triclinic Cd3SSe2TeZn in No. 1; r2SCAN meta-GGA; enthalpy of formation: -0.73 eV atom⁻¹
tetragonal AgLi2PSe4 in No. 121; SevenNet-0 (machine-learned potential); enthalpy of formation: -0.55 eV atom⁻¹
trigonal CuIn3Pd2 in No. 164; r2SCAN+rVV10; enthalpy of formation: -0.37 eV atom⁻¹
NbIrSi in F-43m; r2SCAN meta-GGA; enthalpy of formation: -0.86 eV atom⁻¹
tetragonal Ru3Sc2Ta in No. 123; DFT (PBEsol); enthalpy of formation: -0.58 eV atom⁻¹
NaAgSe in P63/mmc; r2SCAN meta-GGA; enthalpy of formation: -0.71 eV atom⁻¹
orthorhombic Pb4S3Te in No. 65; r2SCAN-L; enthalpy of formation: -0.62 eV atom⁻¹
orthorhombic Al2CaNi2Pt in No. 65; r2SCAN meta-GGA; enthalpy of formation: -0.73 eV atom⁻¹
tetragonal PdSi2YZn in No. 119; BLYP (remark: doubtful: it includes the strain energy of another functional's geometry); enthalpy of formation: -0.59 eV atom⁻¹
tetragonal BaIn2Te4 in No. 97; MACE-MPA-0 (machine-learned potential); enthalpy of formation: -0.80 eV atom⁻¹
rhombohedral IrLiTe2 in No. 166; r2SCAN+D3(BJ); enthalpy of formation: -0.50 eV atom⁻¹
HfNb3N4 in Pmmm; DFT (PBEsol); enthalpy of formation: -1.41 eV atom⁻¹
orthorhombic AlAs2In3P2 in No. 35; HSE06 hybrid DFT (remark: doubtful: it includes the strain energy of another functional's geometry); enthalpy of formation: -0.42 eV atom⁻¹
hexagonal N5Ta3V2 in No. 187; SevenNet-0 (machine-learned potential); enthalpy of formation: -0.96 eV atom⁻¹
orthorhombic Cu3Ni2Pt2Ru in No. 69; PET-OMat-S (machine-learned potential); enthalpy of formation: 0.02 eV atom⁻¹
LaTlOSe2 in Aem2; SevenNet-0+D3(BJ) (machine-learned potential); enthalpy of formation: -1.66 eV atom⁻¹
Cd4SSe3 in Pm; DFT (PBEsol); enthalpy of formation: -0.58 eV atom⁻¹
hexagonal AgCs3Te in No. 176; optB88-vdW (remark: doubtful: it includes the strain energy of another functional's geometry); enthalpy of formation: -0.69 eV atom⁻¹
orthorhombic Al2NbRh4Ti in No. 25; DFT-LDA (remark: doubtful: it includes the strain energy of another functional's geometry); enthalpy of formation: -0.61 eV atom⁻¹
Ta2Cu in P21/m; MACE-MPA-0 (machine-learned potential); enthalpy of formation: 0.05 eV atom⁻¹
tetragonal Au2Cu2InSn in No. 107; DFT (PBEsol); enthalpy of formation: -0.13 eV atom⁻¹
Ba2Ag3In in Cm; r2SCAN+D3(BJ); enthalpy of formation: -0.31 eV atom⁻¹
cubic AuGaZr in No. 216; r2SCAN+rVV10; enthalpy of formation: -0.65 eV atom⁻¹
tetragonal AgAu6CuSc4 in No. 107; LAK (remark: doubtful: it includes the strain energy of another functional's geometry); enthalpy of formation: -0.64 eV atom⁻¹